| Compound | Symmetry | System | Theory | Remark | ²⁹Si a<sub>iso</sub> [MHz] | Anisotropic part b of the silicon-29 hyperfine interaction (where A∥ = a + 2b) [MHz] |
|---|---|---|---|---|---|---|
| diamond cubic elemental silicon | #227 | B<sub>Si</sub>–Ni<sub>i</sub> complex, charge 0, spin 1/2, about Cs symmetry, nucleus: Si with 4 Si at 2.36 to 2.40 Å and 1 Ni at 2.77 Å, 2.77 Å from the atom with the most spin | DD-PBE0 on HSE06 geometries | another electronic state than HSE06's; the isotropic part lacks core polarization | -1.16 | -1.90 |
| 3C-SiC | F-43m | P on Si's site next to a vacancy of C, 3C polytype, charge 0, spin 1/2, about Cs symmetry, nucleus: Si with 4 C at 1.87 to 1.89 Å, 3.03 Å from the atom with the most spin | DD-PBE0 on HSE06 geometries | the isotropic part lacks core polarization | -18.0 | -2.69 |